PBE run on intermetallic PtPdAu6 in No. 123, under biaxial strain of +2.4% in the (001) plane, other dimensions fixed finished: mean nearest-neighbour (NN) spacing = 2.932 Å, shortest Pt–X distance (X in the first shell) = 2.932 Å, distance from platinum to the furthest atom in its first coordination sphere = 2.978 Å
LDA run on SbInSeTe2, free-standing 2D crystal, in the SbBiSeTe2 lattice finished: calculated Eg = 0.49 eV
LDA run on MgBe2P2 (magnesium beryllium phosphide) in No. 164 finished: atomic volume = 13.8 A^3/atom
PBE run on GeSi2C2Sn in No. 156 (remark: doubtful: it includes the strain energy of another functional's geometry) finished: formation energy from the elements = 0.49 eV atom⁻¹